Computed values

MgZnYSi2 [Pmmm] / r2SCAN-L / average DOS within approximately ±0.4 eV of the Fermi level 0.312 states/eV per atom
trigonal PbGe2SeTe2 [#156] / LDA / E_form -0.23 eV/atom